crystal & symmetry & case & theory & remark & result & measured \\
\hline
InAl5As6 & P1 & neutral Al vacancy (site 3 of 3), 36-atom cell, from the pure elements & AM05 & doubtful: it includes the strain energy of another functional's geometry & defect formation enthalpy ΔHf 3.8 eV & - \\
ZrSe2 & #186 & free-standing 2D crystal, 4 monolayers & HSE06+D3 & - & cleavage energy 0.2 J/m2 & - \\
IrSn2 & #225 & - & HSE03 & - & mean density of states in a window of roughly ±0.4 eV centred on EF 0.374 states/eV per atom & - \\
BaPdZnSb2 & #67 & - & BEEF-vdW & - & mean density of states in a window of roughly ±0.4 eV centred on EF 0.302 states/eV per atom & - \\
Pb3SSe2 & C2/m & - & DFT-PBEsol & - & modulus of rigidity (Hill average) 31.02 GPa; Hill-averaged Young's modulus 78.49 GPa; Poisson's ratio (Voigt–Reuss–Hill average) 0.265; longitudinal sound velocity vl (polycrystalline) 3.446 km/s; aggregate shear-wave velocity VS 1.948 km/s; Debye temperature derived from elastic moduli 213.8 K & - \\
ordered Cd0.75Hg0.25S(010) & #31 & 14.3 Å thick & HSEsol & - & electron affinity (EA) 4.6 eV & - \\
MgPb2SnSe4 & C2/m & - & r²SCAN+rVV10 & - & average volume per atom 26 Å³/atom & - \\
TiCuAl5 & #160 & Ge_Al (site 4 of 5), on 1 of 20 sublattice sites & r²SCAN+D3(BJ)-ATM & - & mean density of states in a window of roughly ±0.4 eV centred on EF 0.542 states/eV per atom & - \\
AlB2-type HfB2(10-11) & - & 14.9 Å thick & HSE03 & - & WF 4.3 eV & HfB2 (P6/mmm): work function = 3.6 eV (298 K) \\
ZrSn3S7Se & #156 & Li_i×, pure-element reservoirs, 36-atom supercell & DFT-r2SCAN & doubtful: it includes the strain energy of another functional's geometry & defect formation enthalpy ΔHf -1.5 eV & - \\
L12 TaRh3 & - & Y_Ta, on 1 of 8 sublattice sites & DFT-r2SCAN & - & mean density of states in a window of roughly ±0.4 eV centred on EF 0.608 states/eV per atom & - \\
Sc6Ge2N & Fm-3m & - & SCAN & doubtful: it includes the strain energy of another functional's geometry & formation energy per atom -0.9 eV per atom & - \\